- an isolated pair of neutral Si and Ni atoms, lowest electronic state found, head-on collision, by centre-of-mass energy: scalar-relativistic PBE0 (remark: not checked against measurements) closest-approach distance at 1 eV 1.555 Å, closest-approach distance at 3 eV 1.476 Å, closest-approach distance at 10 eV 1.314 Å, closest-approach distance at 30 eV 1.106 Å, closest-approach distance at 100 eV 0.874 Å, closest-approach distance at 300 eV 0.674 Å
- bare Mo(110) slab, reaction MoO2Cl2 → MoO2Cl* + Cl* at a full inhibitor layer of chlorotrimethylsilane (bound by SiMe3Cl → SiC3H9* + Cl*; 2.0 per nm²), 1.54 nm² slab cell, gas phase at 10 Pa: transition-state theory on r2SCAN+rVV10 (remark: not checked against measurements; an unconfirmed saddle; the inhibitors move aside, over an unknown barrier; the product can fall back, so it assumes a further step that takes 1 s; with estimated vibrations) log10(net TOF / s⁻¹) at 250 °C, without competing reactions 2.5, log10(net TOF / s⁻¹) at 400 °C, without competing reactions 2.0, log10(net TOF / s⁻¹) at 550 °C, without competing reactions 1.6
- the gas-phase dissociative ionization e⁻ + GaOBr → GaO⁺ + Br + 2 e⁻: PBE0-D3(BJ)//ωB97X-D3(BJ) (remark: not checked against measurements) thermochemical reaction threshold ΔE(0 K) 12.90 eV
- surface reaction Al(C$_{2}$H$_{5}$)$_{3}$(a) → Al(C$_{2}$H$_{5}$)$_{2}$(a) + C$_{2}$H$_{5}$(a) on Al-terminated θ-CuAl$_{2}$(001) in the presence of preadsorbed Cu (21.9 atoms nm⁻²), 1.46 nm² surface supercell: harmonic transition-state theory on optB88-vdW//rev-vdW-DF2 (remark: the same calculation in rev-vdW-DF2 missed its lab check on clean surfaces' barriers; the surface itself rearranges; the layer rearranges into a lower form than its reference; an adsorbed state may be short-lived; the layer has a lower arrangement that the search missed; counts from the reactant's rearranged layer; the layer is metastable; may be too fast, as any rise to the separated fragments isn't counted) lg(k$_{fwd}$/s⁻¹) at 200 °C 10.3, lg(k$_{fwd}$/s⁻¹) at 300 °C 10.9, lg(k$_{fwd}$/s⁻¹) at 400 °C 11.3
- indium zinc oxide (amorphous, 1 In per 1 Zn), O atom (bonded to 3 In and 1 Zn; 3.05 Å from the defect) at interstitial H (charge +1; as a hydroxyl; nearest metals Zn at 2.2 Å, Zn at 2.3 Å, In at 2.4 Å, Zn at 2.8 Å and In at 2.9 Å): LAK on r2SCAN geometries (remark: such values missed their lab check; a learned potential made the glass; the sign means little, as η is near 1) ¹⁷O quadrupolar coupling constant C_Q -1.82 MHz
- cubic aluminum antimonide, Ti on the Al site, μ$_{i}$ = μ$_{i}$(pure element) for every species: rev-vdW-DF2 with HSE06 band edges (remark: not checked against measurements) formation energy ΔE$_{f}$ with the Fermi level at the center of the bandgap 1.28 eV, thermodynamically stable charge state at E$_{F}$ = E$_{VBM}$ + E$_{g}$/2 0.00 e
- the reaction CNC(CH3)NC* → CNC(CH2)NC* + H* on Rh(111) precovered with 9.9 O per nm², 1.01 nm² cell: r2SCAN+rVV10//rev-vdW-DF2 (remark: not checked against measurements; the layer rearranges into a higher form than its reference, and a lower one may exist; the search may have missed a lower arrangement of the layer; the slab's lower magnetic state isn't used) reaction energy for separately adsorbed reactants and products 1.24 eV
- monoclinic hafnium dioxide, complex of Al on the Hf site and a H interstitial defect, in the q = 0 charge state: r2SCAN meta-GGA mean Bader charge on 2 Hf atoms at 3.8 Å from the defect centre 2.65 e, Bader partial charge q on one oxygen atom lying 5.8 Å from the defect center -1.30 e
- Ir(111) (clean surface), Cl atom (bonded to Si, and to Ir of the surface; Cl-Si 2.43 Å, Cl-surface Ir 2.42 Å; one of 2 alike) of intact adsorbed SiHCl3, coverage = 0.98/nm2: RPBE ΔSCF on r2SCAN+rVV10 geometries (remark: its lab check passed, but had no case like this; partly dissociated, with a bond stretched by over 18%; at best metastable, as a reacted form is lower) Cl 2p3/2 core-level binding energy (CLBE, Fermi-level reference, aligned to one measured peak) 198.15 eV
- amorphous In-Ga-Zn oxide (In:Ga:Zn = 3:1:1), In atom (with a share of the trapped electrons; neighbours O at 2.10, 2.16, 2.16, 2.18 and 2.52 Å; nearest metal Ga at 3.19 Å; 2.14 Å from the defect) at an O vacancy (charge 0; the missing O was bonded to 3 In and 1 Ga; nearest metals In at 2.1 Å, In at 2.1 Å, Ga at 2.2 Å, In at 2.4 Å and In at 2.6 Å): r2SCAN meta-GGA (remark: a learned potential made the glass; it may ionize in a larger cell) defect-induced increase in the s-electron population of the atom's sphere 0.06
- SiH$_{2}$I$_{2}$ adsorbed on the Ru(0001)(2×2)-O surface with O in hcp hollows at 1/4 ML, non-dissociative adsorption, θ = 0.99 nm⁻²: r2SCAN+rVV10 (remark: at best metastable, as a reacted form is lower in r2SCAN+rVV10) min. d(I–Ru), adsorbate I to surface Ru 2.68 Å, min. d(Si–O), adsorbate Si to surface O 1.81 Å, largest I-Si bond length change upon adsorption 0.318 Å, largest Si-H bond length change upon adsorption 0.008 Å
- gaseous BMe2(NEt2): PBE0-D3(BJ) r(B-C) between the central atom and the ligand 1.583 Å, r(B-N) between the central atom and the ligand 1.403 Å, intrinsic atomic orbital partial charge on the central boron 0.31 e, QTAIM atomic charge q(B) at the central atom 2.05 e